DFT results

compound; space group; functional; real part of the dielectric function at 633 nm; imaginary dielectric function ε_2(633 nm)
Fe4Rh; I4/mmm; r2SCAN; 2.6; 22
Zn13K; Fm-3c; r2SCAN; -17; 36
Rh6BaGe3Si; P-6m2; r2SCAN; 0.50; 25
ZnIrNi2; Pmm2; r2SCAN; -10; 24
GaCu4Pd5; P4/mmm; r2SCAN; -9.9; 17
Pd2Zr3; P4/mbm; r2SCAN; -7.0; 21
Au8Cu4Sr; I4/mmm; r2SCAN; -11; 11
CuPtSc; Cmcm; r2SCAN; -2.0; 14